Simulation summary

Task: estimate the PBE result for CrMnTe2 (R3m, No. 160).
Answer: ΔE_f 0.07 eV atom⁻¹

Task: estimate the PBE result for neutral silicon on the germanium site (SiGe) (site 4 of 4) in ordered Ge0.8Si0.2 (P-1, No. 2) (30-atom supercell, Ge-rich conditions).
Answer: defect formation energy -0.03 eV

Task: estimate the BLYP result for In substituting for Zn (next to 1 S and 3 Se) in Zn2SSe (P3m1) (1 in 18) (remark: doubtful: it includes the strain energy of another functional's geometry).
Answer: substitution energy E_sub 1.42 eV

Q: What does vdW-DF-cx give for the B2 TiRu (1 1 0) surface (6.5 Å thin film)?
A: The electronic density of states near the Fermi level (within about 0.2 eV) is 0.764 states/eV per atom.

Task: estimate the LDA result for a two-dimensional crystal of HfSn2S6 (C2/m, No. 12) (1-layer).
Answer: calculated E_g^dir 1.300 eV

Q: What does PBE+D3 give for neutral phosphorus on the antimony site (PSb) in Al4N2SbP (Pm, No. 6) (32-site supercell)?
A: The electronic density of states near the Fermi level (within about 0.4 eV) is 0.115 states/eV per atom.

Q: What does PBEsol give for Rb4IrCuC4 (P-3m1, No. 164)?
A: The cell volume per atom is 25.4 A^3/atom.

Task: estimate the PBE result for AgNiAu2Sn2 (Cmcm, No. 63).
Answer: density 11.15 g/cm^3, average distance from each atom to its closest neighbor 2.754 angstrom, cell parameter a 12.88 angstrom, unit-cell edge length b 6.315 angstrom, c lattice constant 5.843 angstrom and avg. distance from Ni to its 12 NNs 2.850 angstrom

Q: What does PET-OMAD-S (machine-learned potential) give for the ordered MgTe0.25Se0.75 (11-20) surface (R3m, No. 160) (6.5 Å thin film)?
A: The γ_surf is 0.44 J/m2.

Task: estimate the HSE06 result for the ordered Ta0.5Nb0.5N (1 0 0) surface (Imm2, No. 44) (8.7 Å thin film) (remark: doubtful: the step to a band edge, which was taken from another method's bands, may not hold here).
Answer: calculated VBM–CBM gap 0.00 eV

Task: estimate the LDA result for the RuNiGe2 (1 0 0) surface (P2_1, No. 4) (14.3 Å thin film).
Answer: electronic density of states near the Fermi level (within about 0.2 eV) 0.474 states/eV per atom

Q: What does PBE give for the alpha-quartz-type beryllium difluoride (0001) surface (7.0 Å thin film)?
A: The electron affinity (EA) is 2.77 eV.